Calculated properties

* rhodium–mercury neutral-atom pair in isolation, lowest electronic state found, relative to the separate atoms: scalar-relativistic PBE0 (remark: not checked against measurements) interaction energy (1.5 Å apart) 33.68 eV, interaction energy (1.6 Å apart) 21.85 eV, interaction energy (1.8 Å apart) 8.743 eV, interaction energy (2 Å apart) 3.068 eV, interaction energy (2.2 Å apart) 0.609 eV, interaction energy (2.4 Å apart) -0.248 eV
* amorphous SiO$_2$ with 4.1 OH per 100 Å² of surface, reaction O-H* + HfCl4 → O-HfCl3* + HCl at a full inhibitor layer of butyl(dimethylamino)dimethylsilane (bound by SiMe2(nBu)(NMe2) + H* → SiC6H15* + C2H7N; 2.1 per nm²), 1.45 nm² cell, gas at 10 Pa: transition-state theory on optB88-vdW//r2SCAN+rVV10 (remark: not checked against measurements; an unconfirmed saddle; one patch of a glass that a learned potential made; the separated products may be too high; the slab has a lower form; with estimated vibrations) log10 of the net rate per site in s⁻¹, ignoring competing reactions (150 °C) 0.8, log10 of the net rate per site in s⁻¹, ignoring competing reactions (250 °C) 0.6, log10 of the net rate per site in s⁻¹, ignoring competing reactions (350 °C) 0.4
* antipolar orthorhombic (Pbca) Hf0.5Zr0.5O2 with Ti on 37.5% of the cation sites, stress-free, one quasi-random Ti12Hf10Zr10O64 cell: r2SCAN+rVV10 mean Bader charge of Ti 2.35 e, mean Bader charge of Hf 2.72 e, mean Bader charge of Zr 2.68 e, mean Bader charge of O -1.29 e
* rubidium–platinum neutral-atom pair in isolation, lowest electronic state found, relative to the separate atoms: scalar-relativistic CCSD(T) (remark: not checked against measurements) interaction energy (0.5 Å apart) 3378.4 eV, interaction energy (0.6 Å apart) 1797.3 eV, interaction energy (0.7 Å apart) 1038.5 eV, interaction energy (0.8 Å apart) 627.1 eV, interaction energy (0.9 Å apart) 383.3 eV, interaction energy (1 Å apart) 236.1 eV
* initially clean NiSi(010) (Pnma setting, b the shortest axis) after adsorption of 10.6 Br/nm², 1.13 nm² cell: RPBE//r2SCAN+rVV10 (remark: a rebuilt layer, which a real surface needn't reach; the starting surface has a lower form) work function 4.84 eV, change in work function from the unmodified surface 0.30 eV
* bulk CoCl2 (space group R-3m), etch reaction CoCl2(s) + THF(g) → CoCl2(THF)(g): RPBE//r2SCAN+rVV10 (remark: only r2SCAN+rVV10 has a lab check's verdict) overall reaction energy per atom removed 0.23 eV
* glassy GeS$_2$, reaction S-S + HF → S-F + H-S of one molecule with one S-S bond, at one 2.05 Å bond picked as typical, with the attacked S bonded to 1 S and 1 Ge, and the leaving S to 2 S at an angle of 107° to the bond, at the transition state: r2SCAN+rVV10 (remark: a learned potential made the glass; other bonds change too; the highest of 2 saddles; a higher saddle may lie on the way) Bader charge of the attacked S 0.28 e, Bader charge of the leaving S -0.24 e, Bader charge of the molecule's F -0.63 e, Bader charge of the transferred H 0.19 e
* scandium-doped o-Hf$_{0.5}$Zr$_{0.5}$O$_2$ (Pbcn), dopant content 6.25% of cation sites, compensating oxygen-vacancy content 1.56% of oxygen sites, stress-free, one quasi-random Hf15Zr15Sc2O63 cell: PBEsol (remark: not checked against measurements) shortest edge of the pseudocubic cell 4.955 Å, middle edge of the pseudocubic cell 5.198 Å, longest edge of the pseudocubic cell 5.667 Å
* aqueous half-reaction [CoCl4(H2O)2]⁻ + e⁻ ⇌ [CoCl4]²⁻ + 2 H2O: ωB97M-V/SMD//B3LYP-D4 with 12 explicit outer waters (remark: the method's mean absolute error on like measurements is 0.19 V; a closed shell was kept, though an open one is lower) standard reduction potential vs SHE 1.84 V
* amorphous ternary oxide containing indium and zinc in a mole ratio of 1 to 3, In atom (bonded to 5 O; to 6 O without the defect; 2.61 Å from the defect) at an O vacancy holding one H (charge +1; as H on metal; the missing O was bonded to 2 In and 2 Zn; nearest metals Zn at 1.8 Å, Zn at 2.3 Å, In at 2.5 Å, In at 2.6 Å and Zn at 2.8 Å): r2SCAN (remark: such values missed their lab check, which had only other elements; a learned potential made the glass) quadrupole coupling C_Q of ¹¹⁵In 346 MHz, field-gradient asymmetry η 0.12
* Ti(CH3CH(CH3)O)N adsorbed on N/Ti-terminated TiN(100): optB88-vdW//rev-vdW-DF2 (remark: the same calculation in rev-vdW-DF2 missed its lab check) formation energy (against Ti(s), CH4(g), H2O(g), NH3(g) and H2(g)) 0.31 eV
* amorphous In-Ga-Zn oxide (In:Ga:Zn = 4:2:3), metal with a share of the trapped electrons at an O vacancy (charge 0): LAK ΔSCF on r2SCAN geometries (remark: not checked against measurements; a learned potential made the glass; some sites may ionize in a larger cell) core-level Ga 2p binding-energy shift (relative to its element's mean in the defect-free film, mean over 9 sites where that is Ga) -0.31 eV, core-level Ga 2p binding-energy shift (relative to its element's mean in the defect-free film, lowest of 9 sites where that is Ga) -0.60 eV, core-level Ga 2p binding-energy shift (relative to its element's mean in the defect-free film, highest of 9 sites where that is Ga) -0.07 eV, scatter (1σ) of the core-level Ga 2p binding-energy shift (over 9 sites where that is Ga) 0.20 eV
* monoclinic Hf1 O4 Zr1 (space group Pc), oxygen–hafnium divacancy (VO–VHf), polar orthorhombic phase, Hf and Zr in alternate (001) planes, charge -1, spin 1/2, on the O site with 2 Hf and 1 Zr at a mean 2.11 Å, about C1 symmetry, nucleus: Zr with 7 O at 2.04 to 2.29 Å, 2.1 Å from the atom with the most spin: PBEsol on HSE06 geometries (remark: this charge is never the stable one; the isotropic part is numerically unsure by about 3 MHz; the isotropic part lacks core polarization) isotropic ⁹¹Zr hyperfine coupling a 10.2 MHz
* the gas-phase dissociative electron attachment e⁻ + PtBr(CO) → PtBr⁻ + CO: CCSD(T)//ωB97X-D3(BJ) (remark: not checked against measurements; includes a large, rough spin-orbit shift) thermochemical threshold energy at 0 K 0.09 eV
* monoclinic Ga$_2$O$_3$, O vacancy defect (VO), charge 0, on the O site with 3 Ga at 1.84 to 1.94 Å, atom: Ga with 3 O at 1.88 to 1.93 Å and 1 Ga at 2.51 Å, 1.6 Å from the defect: PBEsol ΔSCF on r2SCAN geometries (remark: such values missed their lab check, which had only other elements) core-level Ga 2p binding-energy shift (relative to the same site in the perfect crystal) -0.38 eV, core-level Ga 2p binding-energy shift (relative to the mean over Ga's sites in the perfect crystal) -0.31 eV
* monoclinic Ga1 In1 O4 Zn1 (space group P2/m), substitutional P on the O site (PO), with its cations ordered, on the O site with 3 In + 1 Zn neighbours at a mean 2.12 Å, net spin 0 μB at charge +7 and 1 μB at charge +6, in a metastable form at charge +7: r2SCAN + one-dimensional multiphonon theory with HSE06 coupling (remark: it has rearranged away from the named sites; one charge is never the lowest (negative U); an unsure charge correction; one vibration describes it poorly; one charge would lose its carrier to a band; from an extrapolated curve; near or past the s-wave limit, so it only shows fast capture; such values missed their lab check badly, and real capture can be far faster) direct multiphonon capture cross-section at 300 K (electron capture at charge +7) 1.4e-13 cm²